Calculated properties

At the r2SCAN level, the (02-21) surface plane of MnRu15ZnGe15 (space group R3) shows a specific surface energy of 1.72 J/m².

At the LDA against the same mixture relaxed again level, PbAl4O7 (space group C2/c) (compare: mixture) shows a LDA decomposition energy (compound minus competing-phase mixture) of 90 meV atom⁻¹.

According to HSE06, rubidium stannate (Rb2SnO3) (space group Cmcm) has a calculated direct gap Eg^dir of 3.94 eV, a calculated band gap including spin-orbit coupling of 3.94 eV, a calculated density of 4.84 g/cm^3 and an energy above the convex hull of competing phases of -39 meV atom⁻¹.

According to r2SCAN+rVV10, PtZnGa (space group Pnma) has a calculated VBM–CBM gap of 0.00 eV.

According to r2SCANh, Si15BC16 (space group Cm) has a ΔHf of -0.23 eV per atom.

At the the study of adsorption in HSE06+D4 (starting from r2SCAN's structures) level, the (10-10) surface plane of Zr5CSb3 (space group P63/mcm) shows an adsorption energy of hydrogen from HSE06 with the D4 dispersion correction of -1.06 eV.

According to HSE06, Pd4Se (space group P-421c) has a magnetic moment of 0.00 μ_B/atom.

At the r2SCAN level, InGaAs2 (space group P-42c) shows a ΔHf of -0.41 eV per atom.

According to PBEsol, CsYSc4Zr2N8 (space group R-3m) has a magnetic moment of 0.00 μ_B/atom.

According to r2SCAN+rVV10, InMo3Te3 (space group P63/m) has an atomic volume of 25.3 A^3/atom.

According to r2SCAN+U, the (-111) surface plane of Ni8Cr2O11 (space group P-1) has an E_vac − E_VBM of 4.74 eV.

At the HSE06 level, RbAl9Ti2O18 (space group P-3m1) shows a calculated direct gap Eg^dir of 6.05 eV.

According to r2SCAN, MgZnSe2 (space group P-4m2) has a calculated density of 4.21 g/cm^3, an energy above the convex hull of competing phases of 10 meV atom⁻¹ and a cohesive energy per atom of 3.21 eV per atom.

According to RPA, on RPBE's structures, the (11-1) surface of Ti3WAl2Si6 (space group Cm) (sites: 2) has a CO adsorption energy E_ads calculated within the random-phase approximation (RPA) of -1.24 eV.

At the r2SCAN level, the (112) surface plane of LaNiGa3 (space group I4mm) (remark: on the Ni side of (112), O next to La, H to La and Ni) shows a dissociation barrier of adsorbed H2O (r2SCAN) of 0.51 eV and an ETS for H2O dissociation in r2SCAN of -0.24 eV.

According to r2SCAN, Rb2Cr4O7 (space group P21/m) has a ΔHf of -2.23 eV per atom.